First-principles data

## rhombohedral arsenic telluride
HSE06+D3 results
computed band gap: 0.40 eV
observed: As2Te3 (C2/m): band gap 1.0 eV (298 K)

## PuF3 (plutonium trifluoride) in P63/mmc, under uniaxial strain of +2.4% in the [11-20] direction, other dimensions fixed
GGA-PBEsol results
remark: doubtful: the gap is so narrow that the bands may be crossed or inverted
computed band gap: 0.06 eV

## MgAgInSe2S in P1, P1 order with 50% unlike pairs
HSE06 hybrid DFT results
computed band gap: 1.49 eV

## rhombohedral sulfur in R-3, (0001)-plane biaxial strain: +2.25%, cell clamped out of plane
DFT-LDA results
computed band gap: 1.64 eV
observed: unstrained S (Fddd): band gap 2.5 eV

## GeI3 in R-3, at p = 8 GPa
HSE06+D3 results
computed band gap: 2.03 eV

## intermetallic PtRu8 in I4/mmm
r2SCAN+SOC results
computed band gap: 0.00 eV

## NaScO2 in R-3m
GW (G0W0@PBE) results
computed band gap: 3.28 eV

## In2Al4As3P3 in P3m1, (0001)-plane biaxial strain: +1.5%, cell clamped out of plane
HSE06 hybrid DFT results
computed band gap: 1.61 eV

## intermetallic AuSn in P4/mmm
rVV10 results
computed band gap: 0.00 eV
observed: AuSn (B8_1, P63/mmc): band gap 0 eV (a metal, no gap)

## intermetallic Pt3Pd2Cu in P-3m1
DFT-LDA results
computed band gap: 0.00 eV

## cesium indium bismuth bromide Cs2InBiBr6 in Fm-3m
HSE06 hybrid DFT results
computed band gap: 1.35 eV

## HfZr5GaSb2 in Amm2, -2% biaxial strain in the (001) plane
HISS+SOC results
computed band gap: 0.00 eV

## AlBN2 in P3m1
GW (G0W0@LDA) results
computed band gap: 5.81 eV

## C2N4O4S3 in C2/c, (001)-plane biaxial strain: -3%, cell clamped out of plane
TM results
computed band gap: 1.88 eV

## W2SO5 in P4mm
HSE06 hybrid DFT results
computed band gap: 1.64 eV

## scheelite zirconium germanate
TM results
computed band gap: 4.10 eV